{"compound": "SnPdNiSc", "space_group": "F4̄3m, #216", "method": "r2SCAN meta-GGA", "volume per atom [Å^3/atom]": 16}
{"compound": "ordered Rb₀.₅Li₀.₅NH₂", "space_group": "Pnma, #62", "method": "r²SCAN+rVV10", "elastic stiffness constant C44 [GPa]": 16.6, "elastic stiffness constant C55 [GPa]": 20.6, "elastic stiffness constant C66 [GPa]": 14.2}
{"compound": "Zr₅SiSb₂", "space_group": "I4/mcm, #140", "method": "r2SCAN meta-GGA", "remark": "metallic, and in good metals electrons carry most of the heat", "ratio of bulk modulus to shear modulus": 1.90, "longitudinal acoustic velocity [km s⁻¹]": 5.39, "transverse sound velocity [km s⁻¹]": 2.99, "average elastic wave velocity vm [km s⁻¹]": 3.33, "Debye temperature [K]": 360, "lower limit of lattice thermal conductivity [W m⁻¹ K⁻¹]": 0.83}
{"compound": "IrRhSr₂O₆", "space_group": "C2/m, #12", "method": "r2SCAN meta-GGA", "shortest Ir–O bond length [Å]": 1.95, "shortest Rh–O bond length [Å]": 2.02, "shortest Sr–O bond length [Å]": 2.48}
{"compound": "Ti₂Ba₂O₅", "space_group": "Pmmm, #47", "method": "r²SCAN+U", "wavelength of the reflectance dip [nm]": 620, "reflectivity at the bottom of the spectral dip [%]": 12}
{"compound": "AuIr₂Mg₄", "space_group": "I4/mmm, #139", "method": "r2SCAN meta-GGA", "plasma frequency ωp [eV]": 4.66, "r.m.s. Fermi speed [×10⁵ m/s]": 7.03, "interconnect figure of merit ρλ [×10⁻¹⁶ Ω m²]": 16.6, "minimum plasma energy ħω_p [eV]": 2.22, "ωp,max [eV]": 5.49, "resistivity × MFP along the best axis [×10⁻¹⁶ Ω m²]": 12.0}
{"compound": "SnPdSr₂", "space_group": "Amm2, #38", "method": "r2SCAN meta-GGA", "shortest Pd–Sn bond length [Å]": 2.67, "shortest Sr–Pd bond length [Å]": 3.28, "shortest Sr–Sn bond length [Å]": 3.29}
{"compound": "C₁₆H₁₂N₂NiO₈S₄", "space_group": "P1̄, #2", "method": "r²SCAN+rVV10", "average Bader volume of N [Å³]": 13.1, "average Bader volume of H [Å³]": 4.4, "average Bader volume of Ni [Å³]": 13.3, "average Bader volume of C [Å³]": 8.7, "average Bader volume of O [Å³]": 16.7, "average Bader volume of S [Å³]": 26.4}
{"compound": "Zr3NiIrAuZn3", "space_group": "P-6", "method": "r2SCAN meta-GGA", "absolute value of eQV_zz/h at the nickel nucleus [MHz]": 23.8, "Ni NQR frequency ν_NQR (highest line) [MHz]": 11.9, "principal EFG component Vzz at the Zn site [×10²¹ V/m²]": 2.84, "η of the EFG at Zn": 0.95, "absolute value of eQV_zz/h at the zinc nucleus [MHz]": 8.38, "Zn NQR frequency ν_NQR (highest line) [MHz]": 2.23}
{"compound": "DyHg2", "space_group": "P6/mmm", "method": "r2SCAN meta-GGA", "optical dielectric constant (real part, 633 nm)": -3.4, "imaginary part of the relative permittivity at 633 nm": 19}
{"compound": "Zr3Zn3Al", "space_group": "Imm2", "method": "r2SCAN meta-GGA", "maximum ρλ over the transport axes [×10⁻¹⁶ Ω m²]": 49.9, "current spin polarization [%]": 33}
{"compound": "C₈H₂₀ClLiO₈", "space_group": "C2/c, #15", "method": "r²SCAN+rVV10", "hole eff. mass (5° from [101̄]) [m₀]": 5.9, "hole effective mass along the b axis [m₀]": 30, "hole eff. mass (2° from [101]) [m₀]": 40}